Computed values

Within DFT-PBEsol, a (010) slab of ditantalum pentoxide in Cmmm (film 6.5 angstroms in thickness) is found to have a surface energy of 0.78 J/m².
A (100) slab of CeRuPO in P4/nmm (film 8.0 angstroms in thickness) was studied in DFT-PBE (remark: doubtful), where its density of states within about 0.2 eV of the Fermi level equals 1.407 states/eV per atom.